Computed values

1. ScHfP₂(110) [#141], d_slab = 7.4 Å: HSE06 hybrid DFT calculated energy band gap 0.00 eV
2. SrLaSi₃ [#63], neutral antisite lanthanum on the strontium sublattice (LaSr), 30-site supercell, all Δμ = 0 relative to the elemental phases: r2SCAN meta-GGA energy of formation -0.51 eV